First-principles data

Compound & Space group & Case & Theory & Remark & Result & experiment \\
\hline
ordered In$_{0.5}$Al$_{1.5}$O$_{3}$ & Cm, #8 & fixed InGa$_{3}$O$_{6}$ cell & GGA-PBE & - & hole effective mass m$_{h}$* harmonically averaged over directions 5.115 m_0 & - \\
rock salt HoAs & - & biaxially strained by +3% in the (110) plane & revTPSS & not the ground state; doubtful & density of states N(E) averaged over approximately E$_{F}$ ± 0.2 eV 0.526 states/eV per atom; spin polarisation near the Fermi level -65.61 % & - \\
CdSe & - & two-dimensional (2D) nanosheet & GGA-PBEsol & - & min. optical phonon freq. at Γ (imag. as negative) 50.42 cm^-1 & - \\
SnZnO2 & P4mm & at 6 GPa & HSEsol & - & theoretical band gap 1.22 eV & - \\
CdFeCoO$_{4}$ & Imma, #74 & - & PBE+U & - & length of lattice vector a 6.063 angstrom; unit-cell parameter b 6.162 angstrom; c-axis lattice parameter 8.640 angstrom & - \\
NbWCN & Pmma & -3% biaxial strain in the (001) plane & GGA-PBE & - & theoretical band gap 0.00 eV & - \\
hcp Y & - & uniaxial [11$\bar{2}$0] strain of +1.5% & r²SCAN+rVV10 & - & density of states N(E) averaged over approximately E$_{F}$ ± 0.2 eV 1.843 states/eV per atom; average Fermi velocity 2.840 10⁵ m/s; energy relative to the unstrained structure 1.445 meV atom⁻¹; uniaxial stress (tension positive) 0.959 GPa & - \\
Hf$_{2}$ZrTaSe$_{8}$ & - & two-dimensional (2D) nanosheet & WC & - & density of states N(E) averaged over approximately E$_{F}$ ± 0.2 eV 0.306 states/eV per atom & - \\
NbSeTe & - & two-dimensional (2D) nanosheet & GGA-PBE & doubtful & work function 5.28 eV & - \\
Ir$_{6}$Pt & R$\bar{3}$m, #166 & uniaxial [0001] strain of -0.5% & PET-OMat-S (machine-learned potential) & - & energy relative to the unstrained structure 0.611 meV atom⁻¹; uniaxial stress (tension positive) -2.621 GPa & - \\
VMo$_{2}$Si$_{6}$ & Fmmm, #69 & - & GGA-PBE & - & distance from V to its farthest first-shell neighbor 2.620 angstrom & - \\
ordered InP$_{0.5}$Sb$_{0.5}$ & R3m, #160 & at 8 GPa & r²SCAN & - & length of lattice vector a 4.228 angstrom; c-axis lattice parameter 20.92 angstrom; ρ$_{calc}$ 5.883 g/cm³; mean nearest-neighbour distance 2.538 angstrom; mean distance between the indium site and the 4 closest atoms 2.603 angstrom & - \\
wurtzite MgTe & P6$_{3}$mc, #186 & biaxially strained by +3% in the (10$\bar{1}$0) plane & HSE & - & theoretical band gap 2.93 eV & unstrained MgTe (β, wurtzite, P63mc): band gap = 3.49 eV (direct) \\
Pb$_{2}$TiTaO$_{6}$ & P4/mmm, #123 & uniaxial [100] strain of +1% & HSE & - & theoretical band gap 0.00 eV & - \\
Al4PAs3 & P-43m & -2% uniaxial strain along [001] & GGA-PBEsol & without LO-TO splitting & highest optical phonon frequency at Γ 399 cm^-1 & - \\
PbC & R$\bar{3}$m, #166 & - & RPBE & - & density of states N(E) averaged over approximately E$_{F}$ ± 0.2 eV 0.340 states/eV per atom; average Fermi velocity 7.691 10⁵ m/s & - \\
Ti$_{3}$HfCN$_{3}$ & R3m, #160 & - & GGA-PBEsol & - & density of states N(E) averaged over approximately E$_{F}$ ± 0.2 eV 0.342 states/eV per atom & - \\
zinc blende ScN & - & - & GW (G₀W₀@LDA) & - & theoretical band gap 3.57 eV & ScN (Fm-3m): band gap = 0.9 eV \\
Mg$_{10}$TlGa & C2, #5 & - & PET-MAD-S 1.6 (machine-learned potential) & - & bulk modulus 37 GPa & - \\
ordered Sr$_{0.5}$Ba$_{0.5}$NbO$_{3}$ & P4/mmm, #123 & - & r²SCAN & - & density of states N(E) averaged over approximately E$_{F}$ ± 0.2 eV 0.242 states/eV per atom & - \\
PtNi3Ge2Si2 & Pm & +1.5% biaxial strain in the (001) plane & GGA-PBE & - & density of states N(E) averaged over approximately E$_{F}$ ± 0.2 eV 0.298 states/eV per atom; energy relative to the unstrained structure 4.432 meV atom⁻¹; average in-plane stress (tensile positive) 3.422 GPa & - \\
CdZnPb & P$\bar{6}$m2, #187 & at 8 GPa & DFT-LDA & - & theoretical band gap 0.00 eV & - \\
HfS$_{2}$ & - & two-dimensional (2D) nanosheet, under an in-plane biaxial strain of +2.25% & HSE & - & EA 4.76 eV & - \\
LaAlO$_{3}$ & Imma, #74 & biaxially strained by -3% in the (001) plane & GGA-PBEsol & - & length of lattice vector a 5.185 angstrom; unit-cell parameter b 7.321 angstrom; c-axis lattice parameter 5.468 angstrom; ρ$_{calc}$ 6.845 g/cm³; mean nearest-neighbour distance 1.989 angstrom; shortest La–X distance (X in the first shell) 2.468 angstrom & unstrained LaAlO3 (perovskite, R-3c): density = 6.532 g/cm³ (from unit-cell volume) \\